C (Fd-3m), S on C's site, net spin 0 μB at charge +2 and 1 μB at charge +1
functional: DD-r2SCAN
remark: such values missed their lab check
relaxation energy in charge state +2, from the equilibrium geometry of charge state +1: 0.54 eV
Huang–Rhys factor S for relaxation in charge state +2 from the geometry of charge state +1: 7.3
ħω_eff, charge state q = +2, along the +2/+1 configuration coordinate: 74 meV
relaxation energy in charge state +1, from the equilibrium geometry of charge state +2: 0.43 eV
Huang–Rhys factor S for relaxation in charge state +1 from the geometry of charge state +2: 6.6
ħω_eff, charge state q = +1, along the +2/+1 configuration coordinate: 65 meV

2H-AlN, H–Mg complex (Hᵢ–Mg(Al)), net spin 0 μB at charge 0 and 1 μB at charge -1, in a metastable form at charge -1
functional: HSE06 hybrid DFT
remark: one charge is never the lowest (negative U); such values missed their lab check
relaxation energy in charge state 0, from the equilibrium geometry of charge state -1: 3.77 eV

cubic Y₂O₃, Co substitutional on Y, on the Y site with 6 O neighbours at a mean 2.28 Å, net spin 6 μB at charge +2 and 5 μB at charge +1, in a metastable form at charge +1
functional: HISS
remark: the same atoms are lower as another defect; the spin is unsure; a lower electronic state was found; such values missed their lab check
relaxation energy in charge state +2, from the equilibrium geometry of charge state +1: 1.29 eV
Huang–Rhys factor S for relaxation in charge state +2 from the geometry of charge state +1: 34
ħω_eff, charge state q = +2, along the +2/+1 configuration coordinate: 33 meV
relaxation energy in charge state +1, from the equilibrium geometry of charge state +2: 1.38 eV
Huang–Rhys factor S for relaxation in charge state +1 from the geometry of charge state +2: 34
ħω_eff, charge state q = +1, along the +2/+1 configuration coordinate: 36 meV

hexagonal La2O3 (P-3m1), Ni on La's site, net spin 2 μB at charge -1 and 1 μB at charge -2, in a metastable form at charge -1
functional: HSE06 hybrid DFT
remark: it has rearranged away from the named sites; such values missed their lab check
relaxation energy in charge state -1, from the equilibrium geometry of charge state -2: 1.18 eV
Huang–Rhys factor S for relaxation in charge state -1 from the geometry of charge state -2: 42
ħω_eff, charge state q = -1, along the -1/-2 configuration coordinate: 24 meV
relaxation energy in charge state -2, from the equilibrium geometry of charge state -1: 1.19 eV
Huang–Rhys factor S for relaxation in charge state -2 from the geometry of charge state -1: 39
ħω_eff, charge state q = -2, along the -1/-2 configuration coordinate: 26 meV

zinc blende GaP, Cu substitutional on Ga, net spin 1 μB at charge -1 and 0 μB at charge -2
functional: r2SCAN meta-GGA
remark: such values missed their lab check
relaxation energy in charge state -1, from the equilibrium geometry of charge state -2: 0.10 eV
Huang–Rhys factor S for relaxation in charge state -1 from the geometry of charge state -2: 4.7
ħω_eff, charge state q = -1, along the -1/-2 configuration coordinate: 17 meV
relaxation energy in charge state -2, from the equilibrium geometry of charge state -1: 0.11 eV
Huang–Rhys factor S for relaxation in charge state -2 from the geometry of charge state -1: 5.0
ħω_eff, charge state q = -2, along the -1/-2 configuration coordinate: 18 meV

rutile GeO₂ (P4₂/mnm, tetragonal), N substitutional on O, net spin 1 μB at charge 0 and 0 μB at charge -1
functional: HSE06 hybrid DFT
remark: such values missed their lab check
relaxation energy in charge state 0, from the equilibrium geometry of charge state -1: 1.18 eV
Huang–Rhys factor S for relaxation in charge state 0 from the geometry of charge state -1: 21
ħω_eff, charge state q = 0, along the 0/-1 configuration coordinate: 48 meV
relaxation energy in charge state -1, from the equilibrium geometry of charge state 0: 1.19 eV
Huang–Rhys factor S for relaxation in charge state -1 from the geometry of charge state 0: 20
ħω_eff, charge state q = -1, along the 0/-1 configuration coordinate: 51 meV

rock salt MgO, Li substitutional on Mg, net spin 1 μB at charge 0 and 0 μB at charge -1
functional: HISS
remark: from an extrapolated curve; such values missed their lab check
relaxation energy in charge state 0, from the equilibrium geometry of charge state -1: 1.26 eV
Huang–Rhys factor S for relaxation in charge state 0 from the geometry of charge state -1: 19

α-quartz SiO₂ (P3₂21, trigonal), F–C complex (F(O)–C(O)), net spin 1 μB at charge 0 and 0 μB at charge -1
functional: HISS
remark: such values missed their lab check
relaxation energy in charge state 0, from the equilibrium geometry of charge state -1: 1.23 eV
Huang–Rhys factor S for relaxation in charge state 0 from the geometry of charge state -1: 20
ħω_eff, charge state q = 0, along the 0/-1 configuration coordinate: 52 meV
relaxation energy in charge state -1, from the equilibrium geometry of charge state 0: 1.25 eV
Huang–Rhys factor S for relaxation in charge state -1 from the geometry of charge state 0: 19
ħω_eff, charge state q = -1, along the 0/-1 configuration coordinate: 56 meV

monoclinic HfO2 (P21/c), Al on Hf's site next to Al on Hf's site, net spin 1 μB at charge +1 and 0 μB at charge 0
functional: HISS
remark: the same atoms are lower as another defect; such values missed their lab check
relaxation energy in charge state +1, from the equilibrium geometry of charge state 0: 1.54 eV
Huang–Rhys factor S for relaxation in charge state +1 from the geometry of charge state 0: 46
ħω_eff, charge state q = +1, along the +1/0 configuration coordinate: 30 meV
relaxation energy in charge state 0, from the equilibrium geometry of charge state +1: 1.64 eV
Huang–Rhys factor S for relaxation in charge state 0 from the geometry of charge state +1: 50
ħω_eff, charge state q = 0, along the +1/0 configuration coordinate: 29 meV

4H-SiC, complex formed by a vanadium substitutional on Si and an As substitutional on Si, on the hexagonal site of Si and the quasi-cubic site of Si, net spin 0 μB at charge +2 and 1 μB at charge +1
functional: DD-r2SCAN
remark: the pair isn't bound at some charges; such values missed their lab check
relaxation energy in charge state +2, from the equilibrium geometry of charge state +1: 0.34 eV
Huang–Rhys factor S for relaxation in charge state +2 from the geometry of charge state +1: 4.3
ħω_eff, charge state q = +2, along the +2/+1 configuration coordinate: 72 meV
relaxation energy in charge state +1, from the equilibrium geometry of charge state +2: 0.35 eV
Huang–Rhys factor S for relaxation in charge state +1 from the geometry of charge state +2: 4.4
ħω_eff, charge state q = +1, along the +2/+1 configuration coordinate: 71 meV

cubic In₂O₃, Ag substitutional on In, on the In site with 6 O neighbours at a mean 2.19 Å, net spin 1 μB at charge +1 and 0 μB at charge 0, in a metastable form at charge +1
functional: HSE06 hybrid DFT
remark: such values missed their lab check
relaxation energy in charge state +1, from the equilibrium geometry of charge state 0: 0.66 eV
Huang–Rhys factor S for relaxation in charge state +1 from the geometry of charge state 0: 17
ħω_eff, charge state q = +1, along the +1/0 configuration coordinate: 33 meV
relaxation energy in charge state 0, from the equilibrium geometry of charge state +1: 0.78 eV
Huang–Rhys factor S for relaxation in charge state 0 from the geometry of charge state +1: 20
ħω_eff, charge state q = 0, along the +1/0 configuration coordinate: 33 meV

sapphire (Al₂O₃), vacancy–vacancy complex (v(O)–v(O)), net spin 0 μB at charge +2 and 1 μB at charge +1
functional: r2SCAN meta-GGA
remark: such values missed their lab check
relaxation energy in charge state +2, from the equilibrium geometry of charge state +1: 1.11 eV
Huang–Rhys factor S for relaxation in charge state +2 from the geometry of charge state +1: 17
ħω_eff, charge state q = +2, along the +2/+1 configuration coordinate: 55 meV
relaxation energy in charge state +1, from the equilibrium geometry of charge state +2: 1.11 eV
Huang–Rhys factor S for relaxation in charge state +1 from the geometry of charge state +2: 17
ħω_eff, charge state q = +1, along the +2/+1 configuration coordinate: 55 meV

rutile TiO₂ (P4₂/mnm, tetragonal), Au substitutional on Ti, net spin 1 μB at charge 0 and 0 μB at charge -1, in a metastable form at charge 0 and -1
functional: HSE06 hybrid DFT
remark: one charge is never the lowest (negative U); depends on the cell's size; a lower state was found; such values missed their lab check
relaxation energy in charge state 0, from the equilibrium geometry of charge state -1: 1.06 eV
Huang–Rhys factor S for relaxation in charge state 0 from the geometry of charge state -1: 31
ħω_eff, charge state q = 0, along the 0/-1 configuration coordinate: 28 meV
relaxation energy in charge state -1, from the equilibrium geometry of charge state 0: 1.10 eV
Huang–Rhys factor S for relaxation in charge state -1 from the geometry of charge state 0: 34
ħω_eff, charge state q = -1, along the 0/-1 configuration coordinate: 27 meV

baddeleyite (ZrO₂), Ni substitutional on Zr, net spin 2 μB at charge +2 and 1 μB at charge +1, in a metastable form at charge +1
functional: HISS
remark: the same atoms are lower as another defect; such values missed their lab check
relaxation energy in charge state +2, from the equilibrium geometry of charge state +1: 1.28 eV
Huang–Rhys factor S for relaxation in charge state +2 from the geometry of charge state +1: 32
ħω_eff, charge state q = +2, along the +2/+1 configuration coordinate: 36 meV
relaxation energy in charge state +1, from the equilibrium geometry of charge state +2: 1.35 eV
Huang–Rhys factor S for relaxation in charge state +1 from the geometry of charge state +2: 31
ħω_eff, charge state q = +1, along the +2/+1 configuration coordinate: 39 meV

beta-Si₃N₄ (P6₃/m, hexagonal), Si–Mg complex (Si(N)–Mg(Si)), on the N site with 3 Si neighbours at a mean 1.74 Å, net spin 1 μB at charge +2 and 0 μB at charge +1, in a metastable form at charge +1
functional: HSE06 hybrid DFT
remark: it has rearranged away from the named sites; a lower electronic state was found; such values missed their lab check
relaxation energy in charge state +2, from the equilibrium geometry of charge state +1: 0.93 eV
Huang–Rhys factor S for relaxation in charge state +2 from the geometry of charge state +1: 29
ħω_eff, charge state q = +2, along the +2/+1 configuration coordinate: 26 meV
relaxation energy in charge state +1, from the equilibrium geometry of charge state +2: 0.94 eV
Huang–Rhys factor S for relaxation in charge state +1 from the geometry of charge state +2: 22
ħω_eff, charge state q = +1, along the +2/+1 configuration coordinate: 35 meV

zinc-blende ZnSe (F-43m), vacancy of Se, net spin 0 μB at charge +2 and 1 μB at charge +1
functional: r2SCAN meta-GGA
remark: one charge is never the lowest (negative U); from an extrapolated curve; such values missed their lab check
relaxation energy in charge state +1, from the equilibrium geometry of charge state +2: 0.77 eV

diamond cubic Si (Fd-3m), In on Si's site next to Pt on Si's site, net spin 0 μB at charge +1 and 1 μB at charge 0
functional: DD-r2SCAN
remark: such values missed their lab check
relaxation energy in charge state +1, from the equilibrium geometry of charge state 0: 0.12 eV
Huang–Rhys factor S for relaxation in charge state +1 from the geometry of charge state 0: 10
ħω_eff, charge state q = +1, along the +1/0 configuration coordinate: 12 meV
relaxation energy in charge state 0, from the equilibrium geometry of charge state +1: 0.13 eV
Huang–Rhys factor S for relaxation in charge state 0 from the geometry of charge state +1: 11
ħω_eff, charge state q = 0, along the +1/0 configuration coordinate: 12 meV

wurtzite GaN, Sc–Be complex (Sc(Ga)–Be(Ga)), net spin 1 μB at charge 0 and 0 μB at charge -1
functional: r2SCAN meta-GGA
remark: one charge would lose its carrier to a band; from an extrapolated curve; such values missed their lab check
relaxation energy in charge state 0, from the equilibrium geometry of charge state -1: 0.65 eV
Huang–Rhys factor S for relaxation in charge state 0 from the geometry of charge state -1: 19

beta-Ga₂O₃, Au substitutional on Ga, on the Ga site with 6 O neighbours at a mean 2.00 Å, net spin 1 μB at charge -1 and 0 μB at charge -2
functional: r2SCAN meta-GGA
remark: it has rearranged away from the named sites; such values missed their lab check
relaxation energy in charge state -1, from the equilibrium geometry of charge state -2: 1.45 eV

wurtzite BeO, H at an interstitial site, net spin 1 μB at charge 0 and 0 μB at charge -1
functional: HISS
remark: one charge is never the lowest (negative U); such values missed their lab check
relaxation energy in charge state 0, from the equilibrium geometry of charge state -1: 2.68 eV
Huang–Rhys factor S for relaxation in charge state 0 from the geometry of charge state -1: 27
ħω_eff, charge state q = 0, along the 0/-1 configuration coordinate: 95 meV
relaxation energy in charge state -1, from the equilibrium geometry of charge state 0: 2.71 eV
Huang–Rhys factor S for relaxation in charge state -1 from the geometry of charge state 0: 26
ħω_eff, charge state q = -1, along the 0/-1 configuration coordinate: 100 meV

ordered Hf₀.₅Zr₀.₅O₂ (Pc, monoclinic), Sr substitutional on Hf, net spin 1 μB at charge +1 and 0 μB at charge 0
functional: HISS
remark: the same atoms are lower as another defect; such values missed their lab check
relaxation energy in charge state +1, from the equilibrium geometry of charge state 0: 1.41 eV
Huang–Rhys factor S for relaxation in charge state +1 from the geometry of charge state 0: 36
ħω_eff, charge state q = +1, along the +1/0 configuration coordinate: 35 meV
relaxation energy in charge state 0, from the equilibrium geometry of charge state +1: 1.53 eV
Huang–Rhys factor S for relaxation in charge state 0 from the geometry of charge state +1: 38
ħω_eff, charge state q = 0, along the +1/0 configuration coordinate: 36 meV

rutile SnO2 (P42/mnm), S on O's site, net spin 1 μB at charge +5 and 0 μB at charge +4
functional: DD-r2SCAN
remark: one charge is never the lowest (negative U); the same atoms are lower as another defect; it has rearranged away from the named sites; an unsure charge correction; such values missed their lab check
relaxation energy in charge state +5, from the equilibrium geometry of charge state +4: 1.45 eV
Huang–Rhys factor S for relaxation in charge state +5 from the geometry of charge state +4: 71
ħω_eff, charge state q = +5, along the +5/+4 configuration coordinate: 17 meV
relaxation energy in charge state +4, from the equilibrium geometry of charge state +5: 1.76 eV
Huang–Rhys factor S for relaxation in charge state +4 from the geometry of charge state +5: 79
ħω_eff, charge state q = +4, along the +5/+4 configuration coordinate: 20 meV

zinc-blende GaAs (F-43m), Zn on Ga's site next to a vacancy of As, net spin 0 μB at charge +2 and 1 μB at charge +1
functional: HSE06 hybrid DFT
remark: one charge is never the lowest (negative U); such values missed their lab check
relaxation energy in charge state +2, from the equilibrium geometry of charge state +1: 0.59 eV
Huang–Rhys factor S for relaxation in charge state +2 from the geometry of charge state +1: 46
ħω_eff, charge state q = +2, along the +2/+1 configuration coordinate: 12 meV
relaxation energy in charge state +1, from the equilibrium geometry of charge state +2: 0.38 eV
Huang–Rhys factor S for relaxation in charge state +1 from the geometry of charge state +2: 32
ħω_eff, charge state q = +1, along the +2/+1 configuration coordinate: 12 meV

ZnGaInO₄ (P2/m, monoclinic), vacancy–N complex (v(Zn)–N(O)), with its cations ordered, on the O site with 2 Ga + 2 Zn neighbours at a mean 1.99 Å, net spin 2 μB at charge +1 and 1 μB at charge 0
functional: HSE06 hybrid DFT
remark: one charge is never the lowest (negative U); from an extrapolated curve; such values missed their lab check
relaxation energy in charge state 0, from the equilibrium geometry of charge state +1: 1.42 eV
Huang–Rhys factor S for relaxation in charge state 0 from the geometry of charge state +1: 37

fluorite CaF₂, Na substitutional on Ca, net spin 1 μB at charge 0 and 0 μB at charge -1
functional: DD-r2SCAN
remark: such values missed their lab check
relaxation energy in charge state 0, from the equilibrium geometry of charge state -1: 2.59 eV
Huang–Rhys factor S for relaxation in charge state 0 from the geometry of charge state -1: 51
ħω_eff, charge state q = 0, along the 0/-1 configuration coordinate: 48 meV
relaxation energy in charge state -1, from the equilibrium geometry of charge state 0: 3.82 eV
Huang–Rhys factor S for relaxation in charge state -1 from the geometry of charge state 0: 100
ħω_eff, charge state q = -1, along the 0/-1 configuration coordinate: 35 meV

wurtzite ZnO, P substitutional on O, net spin 0 μB at charge +3 and 1 μB at charge +2, in a metastable form at charge +3
functional: HSE06 hybrid DFT
remark: the same atoms are lower as another defect; a lower electronic state was found; it has rearranged away from the named sites; one charge is never the lowest (negative U); such values missed their lab check
relaxation energy in charge state +3, from the equilibrium geometry of charge state +2: 2.54 eV

zinc-blende InP (F-43m), Ru on In's site, net spin 0 μB at charge +1 and 1 μB at charge 0
functional: HISS
remark: such values missed their lab check
relaxation energy in charge state +1, from the equilibrium geometry of charge state 0: 0.24 eV
Huang–Rhys factor S for relaxation in charge state +1 from the geometry of charge state 0: 13
ħω_eff, charge state q = +1, along the +1/0 configuration coordinate: 17 meV
relaxation energy in charge state 0, from the equilibrium geometry of charge state +1: 0.24 eV
Huang–Rhys factor S for relaxation in charge state 0 from the geometry of charge state +1: 13
ħω_eff, charge state q = 0, along the +1/0 configuration coordinate: 17 meV

cubic Sc₂O₃ (Ia3̄, cubic), N substitutional on O, net spin 2 μB at charge +3 and 1 μB at charge +2
functional: r2SCAN meta-GGA
remark: one charge is never the lowest (negative U); from an extrapolated curve; such values missed their lab check
relaxation energy in charge state +3, from the equilibrium geometry of charge state +2: 1.06 eV
Huang–Rhys factor S for relaxation in charge state +3 from the geometry of charge state +2: 19

zinc blende CdTe, Ru substitutional on Cd, net spin 1 μB at charge +1 and 2 μB at charge 0, in a metastable form at charge 0
functional: DD-r2SCAN
remark: a lower electronic state was found; such values missed their lab check
relaxation energy in charge state +1, from the equilibrium geometry of charge state 0: 0.29 eV
Huang–Rhys factor S for relaxation in charge state +1 from the geometry of charge state 0: 44
ħω_eff, charge state q = +1, along the +1/0 configuration coordinate: 6 meV
relaxation energy in charge state 0, from the equilibrium geometry of charge state +1: 0.29 eV
Huang–Rhys factor S for relaxation in charge state 0 from the geometry of charge state +1: 40
ħω_eff, charge state q = 0, along the +1/0 configuration coordinate: 6 meV